Computed values

DFT-r2SCAN run on Ba₂YAg₅S₆ [#12], -0.5% biaxial strain in the (010) plane finished: E_strain = 0.383 meV per atom, half-trace of the in-plane stress tensor (compression negative) = -0.532 GPa
PET-OMAD-S (machine-learned potential) run on Sn₂O₃ (tin sesquioxide) [#14], -0.75% biaxial strain in the (001) plane finished: E_strain = 0.935 meV per atom, half-trace of the in-plane stress tensor (compression negative) = -1.388 GPa
PBEsol+D3(BJ) run on montroydite (HgO) [Pnma], +2% biaxial strain in the (001) plane, other dimensions held (remark: doubtful: it relaxed to a cell whose proportions differ from the given one's by over 8%) finished: E_strain = 6.400 meV per atom, half-trace of the in-plane stress tensor (compression negative) = 3.521 GPa
OFR2 run on MgLaCuP₂ [#156], -2.4% biaxial strain in the (11-20) plane finished: E_strain = 12.75 meV per atom, half-trace of the in-plane stress tensor (compression negative) = -4.254 GPa
r2SCAN+rVV10 run on ordered AgIn₀.₅Ga₀.₅SeTe [#5], +3% biaxial strain in the (001) plane finished: E_strain = 12.00 meV per atom, half-trace of the in-plane stress tensor (compression negative) = 2.213 GPa
DFT-PBEsol run on NaLi₂BiBr₆ [#148], +2.25% biaxial strain in the (0001) plane, other dimensions held finished: E_strain = 3.769 meV per atom, half-trace of the in-plane stress tensor (compression negative) = 0.881 GPa
DFT-PBEsol run on CsKWO₂F₄ [#8], +1.5% biaxial strain in the (001) plane finished: E_strain = 0.875 meV per atom, half-trace of the in-plane stress tensor (compression negative) = 0.526 GPa
DFT-r2SCAN run on ordered Cd₀.₇₅Hg₀.₂₅SbAs [#160], +1.5% biaxial strain in the (0001) plane (remark: doubtful) finished: E_strain = 2.545 meV per atom
SevenNet-l3i5 (machine-learned potential) run on Rb₂PdF₅ [#123], +2.4% biaxial strain in the (100) plane finished: E_strain = 3.806 meV per atom, half-trace of the in-plane stress tensor (compression negative) = 1.160 GPa
MACE-MPA-0+D3(BJ) (machine-learned potential) run on CuAlTe₂ (copper aluminum ditelluride) [#122], -3% biaxial strain in the (100) plane finished: E_strain = 10.30 meV per atom, half-trace of the in-plane stress tensor (compression negative) = -2.070 GPa
PBEsol+D3(BJ) run on ordered Cd₀.₅Zn₀.₅Te [#160], +2.25% shear strain between [1-100] and [0001] finished: E_strain = 0.719 meV per atom, shear stress τ = 0.341 GPa
PET-OMAD-S (machine-learned potential) run on A15 Nb3Si [Pm-3n], +1% biaxial strain in the (001) plane finished: E_strain = 3.013 meV per atom, half-trace of the in-plane stress tensor (compression negative) = 2.972 GPa
PET-MAD-S 1.6 (machine-learned potential) run on stannite Cu₂CdSnTe₄, +2.25% uniaxial strain along [100] finished: E_strain = 1.426 meV per atom, uniaxial stress σ (positive in tension) = 0.694 GPa
DFT-r2SCAN run on HfTa₂WO₁₀ [#99], +1.8% shear strain between [110] and [001] finished: E_strain = 0.226 meV per atom, shear stress τ = 0.298 GPa
DFT-r2SCAN run on pyrite-type SiN₂, +0.5% uniaxial strain along [110] finished: E_strain = 0.472 meV per atom, uniaxial stress σ (positive in tension) = 4.130 GPa
DFT-PBEsol run on TlTeS [#1], +0.75% biaxial strain in the (001) plane finished: E_strain = 0.228 meV per atom, half-trace of the in-plane stress tensor (compression negative) = 0.169 GPa